DFT results

N-doped InAs (F-43m, 6.25% of As sites substituted, 1.1×10²¹ cm⁻³), periodic array of neutral dopants, at the undoped r2SCAN+rVV10 lattice, site symmetry -43m
functional: r2SCAN
remark: not checked against measurements
interatomic distance from N averaged over its first nearest neighbors (1NN): 2.260 Å
N off-centering distance: 0.00 Å
mean nearest-neighbour distance at the substitution site in the pristine host: 2.634 Å